Computed values

Crystal; System; Functional; Remark; Adsorption energy E_ads before reaction (negative = exothermic) [eV]
p(2×2) buckled-dimer reconstruction of clean Ge(100); etch step COF2(g) → COF (on 1 Ge) + F (on 1 Ge) (COF2 breaking its C-F bond), 1.28 nm² cell; HSE06-D3(BJ)//r2SCAN+rVV10; "not checked against measurements; the adsorbed state is a chemically bound adduct; the path starts from an adduct"; -0.34